Computed values

formula & space group & case & method & remark & result \\
\hline
PbAgSm & P6_3mc & strained +2.25% in shear between [1-100] and [0001] & DFT (PBEsol) & doubtful & near-Fermi-level density of states (DOS, window half-width ≈ 0.2 eV) 3.401 states/eV per atom \\
Cu7Fe & Fm-3m & - & BEEF-vdW & - & near-Fermi-level density of states (DOS, window half-width ≈ 0.2 eV) 0.848 states/eV per atom; spin polarization P close to the Fermi level -69.23 %; largest single-site spin moment (m_max) 2.446 Bohr magnetons \\
ZrWS3Se & Pm & - & r²SCAN+rVV10 & - & near-Fermi-level density of states (DOS, window half-width ≈ 0.2 eV) 0.540 states/eV per atom \\
CuMo & Pm-3m & - & vdW-DF3-opt1 & - & near-Fermi-level density of states (DOS, window half-width ≈ 0.2 eV) 1.148 states/eV per atom; average electron speed at the Fermi level 4.441 10⁵ m/s; relative total energy (Pmma phase taken as zero) 261.0 meV/atom \\
MoMn2N & P-6m2 & - & BLYP & - & near-Fermi-level density of states (DOS, window half-width ≈ 0.2 eV) 1.106 states/eV per atom; average electron speed at the Fermi level 2.412 10⁵ m/s; spin polarization P close to the Fermi level -16.11 %; largest single-site spin moment (m_max) 0.614 Bohr magnetons \\
Ag5ZrLu4 & P4/mmm & strained +1.8% in shear between [001] and [110] & DFT (PBEsol) & - & near-Fermi-level density of states (DOS, window half-width ≈ 0.2 eV) 0.776 states/eV per atom; E_strained − E_unstrained 0.907 meV/atom; σ_shear 0.792 GPa \\
AlAg2 & Cmmm & uniaxially strained by +1% along [010] & LAK & - & near-Fermi-level density of states (DOS, window half-width ≈ 0.2 eV) 0.236 states/eV per atom \\
Sc3Te2S2 & C2/m & - & DFT (PBEsol) & - & near-Fermi-level density of states (DOS, window half-width ≈ 0.2 eV) 0.471 states/eV per atom \\
VNi3Si2 & P-6m2 & - & DFT-LDA & - & near-Fermi-level density of states (DOS, window half-width ≈ 0.2 eV) 0.774 states/eV per atom \\
Ag2LaSi2 & I4/mmm & - & r2SCAN meta-GGA & - & near-Fermi-level density of states (DOS, window half-width ≈ 0.2 eV) 0.245 states/eV per atom \\
CoMo2 & I4/mcm & - & r2SCAN meta-GGA & - & near-Fermi-level density of states (DOS, window half-width ≈ 0.2 eV) 0.997 states/eV per atom; Hill-averaged shear modulus GH 119.6 GPa; Young's modulus (Voigt–Reuss–Hill average) 314.1 GPa; single-crystal elastic constant C11 431.0 GPa; single-crystal elastic constant C12 218.1 GPa; single-crystal elastic constant C13 190.0 GPa \\
Ti2NbZr3Ge4 & Amm2 & under biaxial strain of +1.6% in the (100) plane & r²SCAN-L & - & near-Fermi-level density of states (DOS, window half-width ≈ 0.2 eV) 0.795 states/eV per atom \\
Cu6MnMo & P-6m2 & in the MoMnCo6 lattice & N12 & - & near-Fermi-level density of states (DOS, window half-width ≈ 0.2 eV) 0.774 states/eV per atom; spin polarization P close to the Fermi level -24.52 %; largest single-site spin moment (m_max) 3.373 Bohr magnetons \\
MnCaAsH & P4/nmm & - & PBEsol+SOC & - & near-Fermi-level density of states (DOS, window half-width ≈ 0.2 eV) 0.377 states/eV per atom; largest single-site spin moment (m_max) 1.776 Bohr magnetons; magnitude of the largest atomic orbital magnetic moment 0.029 Bohr magnetons \\
NiMn2Ge & P4/mmm & - & BEEF-vdW & - & near-Fermi-level density of states (DOS, window half-width ≈ 0.2 eV) 0.881 states/eV per atom; average electron speed at the Fermi level 2.082 10⁵ m/s; spin polarization P close to the Fermi level 4.90 %; largest single-site spin moment (m_max) 2.380 Bohr magnetons; MAE per atom (> 0 for easy axis) 0.153 meV/atom; E_MCA/V (easy axis positive) 2.097 MJ/m³ \\
AuPt5 & P-62m & - & DFT-LDA & - & near-Fermi-level density of states (DOS, window half-width ≈ 0.2 eV) 1.706 states/eV per atom \\